monoclinic Ti$_4$CoSe$_8$ [C2/m], using the Ti$_4$CoS$_8$ cell parameters by r²SCAN => calculated E$_g$ 0.00 eV